DFT results

crystal & space group & system & theory & remark & result \\
\hline
4H-silicon carbide & - & V$_\text{Si}$–V$_\text{Si}$ center & r²SCAN & v_Si–v_Si(-3) can rearrange into a lower defect; the host may rearrange around v_Si–v_Si(-3); v_Si–v_Si(-4) can rearrange into a lower defect; v_Si–v_Si(-4) may not be converged & (3-/4-) charge transition level above the VBM 2.59 eV \\
Sr3GaN3 & P63/m & Mg on Ga's site & r2SCAN with HSE06 band edges & - & (3+/0) charge transition level above the VBM 0.32 eV; (3+/0) charge transition level below the CBM 1.10 eV; (0/1-) charge transition level above the VBM 0.66 eV; (0/1-) charge transition level below the CBM 0.76 eV \\
Ba2MgB6O12 & R-3 & K on Ba's site & HSE & further charges may be stable & (0/1-) charge transition level above the VBM 0.65 eV; (0/1-) charge transition level below the CBM 6.54 eV \\
Al$_5$C$_3$N & P6$_3$mc, hexagonal & Si$_\text{N}$ defect & HSE & further charges may be stable & (0/1-) charge transition level above the VBM 0.33 eV; (0/1-) charge transition level below the CBM 1.30 eV \\